r²SCAN+U gives AgCrO2F2 in P21/m a highest phonon frequency of 845 cm-1, a mean phonon frequency of 304 cm-1, a Debye temperature of the mean phonon frequency of 584 K, a widest phonon gap of 63 cm-1, a zero point energy of 56.6 meV/atom and an isochoric specific heat at 298 K of 0.529 J/(g K).